Simulation summary

Crystal & Symmetry & Functional & Remark & Result \\
\hline
gold gallium selenide (AuGaSe$_2$) & P3m1 & DFT-HSE06 & - & computed E$_{gap}$ 0.00 eV \\
Fe$_5$Ni$_3$ intermetallic & Im$\bar{3}$m & SCAN & doubtful: it includes the strain energy of another functional's geometry & ΔE$_f$ -0.04 eV/atom \\